Computed values

r2SCAN predicts that cuprite (cuprous oxide) (+3% biaxial strain in the (111) plane, other dimensions held) (remark: doubtful: two programs disagree under PBEsol) has a ΔE vs. the undeformed cell of 16.92 meV atom⁻¹. rMS-RPBEl predicts that Cs2La2SSe3 (P3m1, No. 156) (+1.5% biaxial strain in the (0001) plane) has a ΔE vs. the undeformed cell of 3.151 meV atom⁻¹ and an average in-plane stress (tensile positive) of 0.963 GPa. rVV10 predicts that Sn2GeSSe5 (P3m1, No. 156) (+3.6% shear strain between [11-20] and [1-100]) has a ΔE vs. the undeformed cell of 2.734 meV atom⁻¹ and a shear component of the stress tensor of 0.911 GPa. GFN1-xTB (tight binding) predicts that In4NPAs2 (R3m, No. 160) (+1% uniaxial strain along [1-100]) has a ΔE vs. the undeformed cell of 0.366 meV atom⁻¹ and an axial stress under uniaxial loading (tensile positive) of 0.498 GPa. PBEsol gives InGa2AlSb4 (I-4, No. 82) (+3% uniaxial strain along [110]) a ΔE vs. the undeformed cell of 5.839 meV atom⁻¹ and an axial stress under uniaxial loading (tensile positive) of 2.036 GPa. r2SCAN predicts that InAl3PSb3 (R3m, No. 160) (-3% uniaxial strain along [11-20]) has a ΔE vs. the undeformed cell of 7.319 meV atom⁻¹ and an axial stress under uniaxial loading (tensile positive) of -2.781 GPa. PET-OMAD-S (machine-learned potential) predicts that Au4AgIn (C2/m, No. 12) (-0.8% uniaxial strain along [001]) has a ΔE vs. the undeformed cell of 0.201 meV atom⁻¹ and an axial stress under uniaxial loading (tensile positive) of -0.486 GPa. r2SCAN gives ordered Hg0.25Mg0.75Te (Amm2, No. 38) (+2% uniaxial strain along [001], other dimensions held) a ΔE vs. the undeformed cell of 2.033 meV atom⁻¹ and an axial stress under uniaxial loading (tensile positive) of 0.944 GPa. LDA predicts that PbBrI (R-3m, No. 166) (+2% biaxial strain in the (0001) plane, other dimensions held) has a ΔE vs. the undeformed cell of 3.989 meV atom⁻¹ and an average in-plane stress (tensile positive) of 0.856 GPa. Stillinger-Weber (force field) gives Cd4Hg2STe5 (P3m1, No. 156) (-2% biaxial strain in the (0001) plane) a ΔE vs. the undeformed cell of 7.006 meV atom⁻¹ and an average in-plane stress (tensile positive) of -1.766 GPa. PBEsol predicts that YGaN2 (P-4m2, No. 115) (+1% uniaxial strain along [100], other dimensions held) has a ΔE vs. the undeformed cell of 0.807 meV atom⁻¹ and an axial stress under uniaxial loading (tensile positive) of 2.190 GPa. PBEsol gives AlB2-type magnesium diboride (-3% uniaxial strain along [11-20]) (remark: doubtful) a ΔE vs. the undeformed cell of 10.83 meV atom⁻¹.